DFT results

crystal & symmetry & system & functional & average outward relaxation of the first-neighbor shell around the defect [Å] & greatest distance moved by any host atom [Å] \\
\hline
Al$_2$PAs & P-4m2, No. 115 & neutral V$_{\mathrm{P}}$ center, 64-atom cell & DFT-PBEsol & -0.224 & 0.246 \\
Ge$_3$Si$_3$N$_8$ & P31c, No. 159 & neutral V$_{\mathrm{N}}$ center (next to 3 Si), 28-atom cell & DFT-PBE & -0.051 & 0.059 \\
In$_3$GaSe$_4$ & P3m1, No. 156 & neutral V$_{\mathrm{Ga}}$ center, 32-atom cell & PBE+D3(BJ) & -0.524 & 1.165 \\
Cd$_2$Zn$_2$SeTe$_3$ & Pmm2, No. 25 & neutral V$_{\mathrm{Zn}}$ center, 32-atom cell & DFT-PBE & -0.126 & 0.194 \\
CdHgSTe & P3m1, No. 156 & neutral V$_{\mathrm{Cd}}$ center, under +0.8% of biaxial strain in the (0001) plane (on the ordered crystal's own axes), 36-atom cell & DFT-PBEsol & -0.377 & 0.423 \\
Li2IrOsO6 & R-3 & neutral Ir-on-Os antisite, 40-atom cell & DFT-PBE & 0.038 & 0.110 \\
SnSiO4 & C2221 & neutral Sn vacancy, 24-atom cell & DFT (r2SCAN) & 0.475 & 0.933 \\
Hf$_2$Zr$_2$CN$_3$ & P-3m1, No. 164 & neutral V$_{\mathrm{Zr}}$ center, 32-atom cell & DFT-PBEsol & 0.105 & 0.109 \\
SnGe$_7$ & P-43m, No. 215 & neutral V$_{\mathrm{Sn}}$ center, 32-atom cell & DFT-PBE & -0.425 & 0.425 \\
K2NiF4 & I4/mmm & neutral Ni vacancy, 28-atom cell & DFT-PBEsol & 0.252 & 0.358 \\
LaSc2S4I & P4/mmm & neutral Sc vacancy, 32-atom cell & DFT (r2SCAN) & 0.122 & 0.134 \\
CuAu-I ordered InGaAs$_2$ & P-4m2, No. 115 & neutral Ga$_{\mathrm{As}}$ center, under +1.5% of biaxial strain in the (001) plane, 32-atom cell & DFT-PBE & -0.006 & 0.145 \\
TaWSi$_4$ & C2/m, No. 12 & neutral V$_{\mathrm{Si}}$ center (next to 5 Si, 2 Ta and 3 W), 36-atom cell & DFT-PBE & -0.025 & 0.127 \\
Mg6CdZnO8 & P4/mmm & neutral Mg vacancy (site 3 of 3), 32-atom cell & DFT-PBEsol & 0.146 & 0.163 \\
ZrTi3Si8 & C222 & neutral Si vacancy (site 1 of 3), 24-atom cell & DFT-PBE & -0.017 & 0.117 \\
TaWMoRu & F-43m & neutral Ru-on-Mo antisite, 32-atom cell & DFT-PBEsol & 0.050 & 0.099 \\
GaAlPAs & R3m, No. 160 & neutral V$_{\mathrm{As}}$ center, 28-atom cell & DFT (r2SCAN) & -0.245 & 0.314 \\
Ta$_3$Ni$_2$Si & Fd-3m, No. 227 & neutral V$_{\mathrm{Si}}$ center, 24-atom cell & DFT-PBEsol & -0.040 & 0.057 \\
Cu$_2$InGaTe$_4$ & I-4, No. 82 & neutral Cu$_{\mathrm{Te}}$ center, 32-atom cell & DFT (r2SCAN) & -0.152 & 0.581 \\
Cd$_2$STe & R3m, No. 160 & neutral V$_{\mathrm{Cd}}$ center (next to 1 S and 3 Te), 28-atom cell & DFT-PBEsol & -0.372 & 0.458 \\
Cd$_2$Zn$_6$S$_7$Se & P3m1, No. 156 & neutral V$_{\mathrm{Zn}}$ center (site 3 of 6), 48-atom cell & DFT-PBEsol & -0.018 & 0.127 \\
Bi$_2$Sb$_2$S$_3$Te$_3$ & Cm, No. 8 & neutral Te$_{\mathrm{S}}$ center (site 3 of 3), 30-atom cell & r2SCAN+D3(BJ) & 0.114 & 0.128 \\
InGa2Al3N6 & Cm & neutral Al vacancy (site 1 of 3), 36-atom cell & DFT (r2SCAN) & 0.222 & 0.309 \\
MgSiO$_3$ & C2/m, No. 12 & neutral V$_{\mathrm{O}}$ center (next to 3 Si), 30-atom cell & DFT-PBEsol & -0.042 & 0.058 \\
Mg2TiSiO6 & R3 & neutral Ti vacancy, 40-atom cell & DFT (r2SCAN) & 0.171 & 0.316 \\
LaMnSi & P4/nmm, No. 129 & neutral V$_{\mathrm{Si}}$ center, 24-atom cell & DFT-PBE & -0.048 & 0.088 \\
Si$_3$GeO$_8$ & C2, No. 5 & neutral Ge$_{\mathrm{Si}}$ center (site 1 of 2), 24-atom cell & DFT-PBE & 0.123 & 0.179 \\
TaWMo2Si8 & Pmmm & neutral Ta-on-Si antisite (next to 4 Mo, 5 Si and 1 Ta), 24-atom cell & DFT (r2SCAN) & 0.042 & 0.050 \\
Pb2ZrTiO6 & P4mm & neutral O vacancy (next to 1 Ti), 30-atom cell & DFT-PBE & 0.527 & 0.782 \\
Zn$_5$S$_4$Se & I-4, No. 82 & neutral Se$_{\mathrm{S}}$ center, 30-atom cell & DFT-PBE & 0.089 & 0.092 \\
Al$_4$P$_2$AsSb & P1, No. 1 & neutral As$_{\mathrm{P}}$ center (site 2 of 2), 32-atom cell & DFT-PBE & 0.069 & 0.075 \\
InGa$_3$O$_6$ & Cm, No. 8 & neutral V$_{\mathrm{O}}$ center (site 4 of 6), 30-atom cell & DFT-PBEsol & -0.058 & 0.253 \\